First-principles data

r2SCAN on HSE06 geometries run on 3C-SiC [F-43m], Au(Si) center, 3C polytype, charge -1, spin 1, about C3v symmetry, nucleus: C with 4 Si at 1.87 to 1.90 Å, 4.78 Å from the atom with the most spin, mean of 6 alike (remark: the ground state is unsure; in a test radical the isotropic part was over 25% off the all-electron value) finished: ¹³C isotropic hyperfine parameter a_iso = 10.3 MHz, dipolar ¹³C hyperfine coupling constant T (A∥ = a_iso + 2T) = 1.86 MHz